Computed values

[B3LYP-D4/C-PCM] third transition state in the aqueous oxidation of the Si-H bond of SiH2F-H by H2O2, 3 further explicit waters, etchant at 1 mol/L, multistep oxidation; at this point: Si-O forms, H-O forms, Si-H breaks and O-O breaks: d(Si–H) for the bond to the leaving group = 1.563 Å, magnitude of the imaginary vibrational frequency = 628 cm⁻¹, interatomic distance r(Si-O) for the developing bond = 2.928 Å, entering group–reaction centre–leaving group angle = 93 °
[ωB97X-D3(BJ)] gaseous SiHEt3⁺, doublet, cation of: triethylsilane: center-to-ligand Si-H separation = 1.480 Å, length of the shortest bond between central Si and ligand C = 1.844 Å, center-to-ligand d_max(Si–C) = 2.174 Å, smallest carbon–silicon–carbon angle = 103 °, θ_max(C–Si–C) = 119 °, smallest angle subtended at silicon by its carbon and hydrogen neighbours = 97 °